Computed values

formula	symmetry	method	net magnetic moment μ [μB/atom]
Cu₈Ti₃	C2/m	TM	0.08